Calculated properties

When HfTa2CN2 in #156 is calculated with SevenNet-0 (machine-learned potential), the elastic stiffness c44 is 111.4 GPa, the Poisson's ratio (Hill) is 0.375, the v_L (polycrystal) is 5.373 km s⁻¹, the transverse sound velocity v_t of the polycrystalline aggregate is 2.404 km s⁻¹ and the Debye temperature from elastic wave velocities is 359.8 K. When Na2Ta2O3S3 in R3 is calculated with r2SCAN, the formation energy from the elements is -1.84 eV/atom. When Cd3Sn5O8 in Imm2 is calculated with MACE-MPA-0 (machine-learned potential) (remark: doubtful: it includes the strain energy of another functional's geometry), the formation energy from the elements is -1.20 eV/atom. We ran r2SCAN on Ru4GeSi3 in #146 (remark: doubtful: the gap is so narrow that the bands may be inverted) and found that its CBM effective mass is 1.16 m_e.